Simulation summary

formula  system  method  remark  standard Gibbs energy difference (products − reactants) at 25 °C [kJ mol⁻¹]
aqueous conversion of [Mn(O2)(H2O)4]⁺ (distorted octahedral, quintet, ligand bound by 2 O) to [Mn(O2)(H2O)5]⁺ (pentagonal bipyramidal, quintet, ligand bound by 2 O)  balanced by liquid water; ligand, in any protonation state: peroxide  LC-ωPBE-D3(BJ)/SMD//B3LYP-D4 with no outer waters  not checked against measurements; spin-contaminated  16.1
the aqueous conversion of [PbCl(OH)(H2O)2] (seesaw, singlet) to [PbCl(OH)(H2O)] (trigonal pyramidal, singlet)  balanced by liquid water  r2SCAN-D4/SMD//B3LYP-D4 with no outer waters  not checked against measurements  -4.6